Calculated properties

DFT-LDA run on Ta2Mo4B3C (Amm2) (remark: doubtful: it includes the strain energy of another functional's geometry) finished: energy of mixing from TaMo2B2 and TaMo2C2 in the P4/mbm structure = 35.34 meV/atom